crystal  symmetry  case  functional  remark  result
W3MoS2Se6  Pm, No. 6  +1.5% uniaxial strain along [010]  PBE+D3(BJ)  -  energy relative to the unstrained cell 2.480 meV/atom; uniaxial stress, positive in tension 2.791 GPa
α-TiO  -  +2% biaxial strain in the (001) plane, other dimensions held  SevenNet-l3i5 (machine-learned potential)  -  energy relative to the unstrained cell 9.101 meV/atom; mean in-plane stress, positive in tension 6.610 GPa
Pu2C3-type Y2C3  -  -1% uniaxial strain along [111]  PET-OMat-S (machine-learned potential)  -  energy relative to the unstrained cell -0.633 meV/atom; uniaxial stress, positive in tension -1.016 GPa
InGaSeTe  R3m, No. 160  +0.5% biaxial strain in the (0001) plane  PBE+D4  -  energy relative to the unstrained cell 0.333 meV/atom; mean in-plane stress, positive in tension 0.385 GPa
LaScB2O6  R-3, No. 148  +0.75% uniaxial strain along [11-20]  SCAN  -  energy relative to the unstrained cell 0.298 meV/atom; uniaxial stress, positive in tension 1.230 GPa
SrPbZr2O6  Pmm2  +1.5% uniaxial strain along [010], other dimensions held  DFT-PBEsol  -  energy relative to the unstrained cell 2.224 meV/atom; uniaxial stress, positive in tension 3.649 GPa
CdZn3S4  P3m1  +2% biaxial strain in the (0001) plane, other dimensions held  Stillinger-Weber (force field)  -  energy relative to the unstrained cell 9.956 meV/atom; mean in-plane stress, positive in tension 3.770 GPa
In2GaAlO4  P-31m, No. 162  -1% biaxial strain in the (0001) plane  DFT-PBE  -  energy relative to the unstrained cell 2.994 meV/atom; mean in-plane stress, positive in tension -3.526 GPa
KMgSb  P4/nmm, No. 129  -2% biaxial strain in the (001) plane  DFT (LDA)  -  energy relative to the unstrained cell 4.581 meV/atom; mean in-plane stress, positive in tension -1.266 GPa
ordered RuGe0.25Si0.75  R3, No. 146  -2% biaxial strain in the (0001) plane  PET-OMAD-S (machine-learned potential)  -  energy relative to the unstrained cell 12.97 meV/atom; mean in-plane stress, positive in tension -8.116 GPa
matlockite-type SmOCl  -  -0.8% biaxial strain in the (110) plane  PET-OMat-S (machine-learned potential)  -  energy relative to the unstrained cell 1.081 meV/atom; mean in-plane stress, positive in tension -1.226 GPa
Ag2Al2SeS3  C2, No. 5  +3% biaxial strain in the (001) plane, other dimensions held  DFT (LDA)  doubtful: it includes the strain energy of another functional's geometry  energy relative to the unstrained cell 25.80 meV/atom